Simulation summary

- Cu3Al (space group Pmmn), (100) surface, 4.2 Å film: DFT-PBEsol density of states within about 0.2 eV of the Fermi energy 0.426 states/eV per atom